DFT results

| crystal | space group | case | functional | volume [Å³/atom] |
|---|---|---|---|---|
| La5PSb4 | I4/mmm | biaxially strained by +3.6% in the (001) plane | DFT (PBEsol) | 34.3 |